Compound; Symmetry; Case; Functional; Remark; Effective activation energy for diffusion via the Si interstitial at 300 °C (formation + migration) [eV]
Ni3Si; Pm-3m; 0.2 at.% excess Si; RPBE + dilute-defect thermodynamics; "the same calculation in r2SCAN missed its lab check on diffusion in compounds; uses lower magnetic states in which it wasn't relaxed"; 3.08
Mo3Si; Pm-3n; 0.2 at.% excess Si; RPBE + dilute-defect thermodynamics; "the same calculation in r2SCAN missed its lab check on diffusion in compounds; a lower path may exist; the path's top is no true saddle, so the barrier is a little low"; 5.14